First-principles data

Q: What does r²SCAN+U give for the (100) surface of Cr2TiO5 (#15)?
A: The E_surf is 1.49 J/m^2.